CuGa0.75B0.25Se2 in I-42d, random alloy by r2SCAN -> average Ga–Se nearest-neighbor distance 2.42 Å, average B–Se nearest-neighbor distance 2.12 Å
ScV0.25P0.75O4 in I41/amd, configurationally random alloy by r2SCAN -> average V–O nearest-neighbor distance 1.69 Å, average P–O nearest-neighbor distance 1.54 Å
IrSbS0.75Te0.25 in P213, configurationally random alloy by r2SCAN -> average Ir–S nearest-neighbor distance 2.51 Å, average Ir–Te nearest-neighbor distance 2.60 Å, average Sb–S nearest-neighbor distance 2.54 Å, average Sb–Te nearest-neighbor distance 2.73 Å
LaAuGe0.5Sn0.5 in P63mc, random alloy by r2SCAN -> average Au–Ge nearest-neighbor distance 2.64 Å, average Au–Sn nearest-neighbor distance 2.76 Å
Ni1.5Co0.5GeO4 in Fd-3m, configurationally random alloy by r2SCAN+U -> average Ni–O nearest-neighbor distance 2.07 Å, average Co–O nearest-neighbor distance 2.09 Å
Mn0.233Ga0.767Ni in Pm-3m, configurationally random alloy by r2SCAN -> average Mn–Ni nearest-neighbor distance 2.54 Å, average Ga–Ni nearest-neighbor distance 2.49 Å
Sn0.238Ge0.762O2 in P42/mnm, configurationally random alloy by r2SCAN -> average Sn–O nearest-neighbor distance 2.03 Å, average Ge–O nearest-neighbor distance 1.90 Å
Al0.867Ru0.133As in F-43m, configurationally random alloy by r2SCAN -> average Al–As nearest-neighbor distance 2.46 Å, average Ru–As nearest-neighbor distance 2.38 Å
CuIn0.125B0.875S2 in I-42d, configurationally random alloy by r2SCAN -> average In–S nearest-neighbor distance 2.40 Å, average B–S nearest-neighbor distance 1.96 Å
Ta1.5Ti0.5GaC in P63/mmc, configurationally random alloy by r2SCAN -> average Ta–C nearest-neighbor distance 2.17 Å, average Ti–C nearest-neighbor distance 2.13 Å
Ti1.5Nb0.5GaC in P63/mmc, random alloy by r2SCAN -> average Ti–C nearest-neighbor distance 2.12 Å, average Nb–C nearest-neighbor distance 2.16 Å
Cu3AsS1.5Se2.5 in I-42m, configurationally random alloy by r2SCAN -> average Cu–S nearest-neighbor distance 2.27 Å, average Cu–Se nearest-neighbor distance 2.40 Å, average As–S nearest-neighbor distance 2.31 Å, average As–Se nearest-neighbor distance 2.43 Å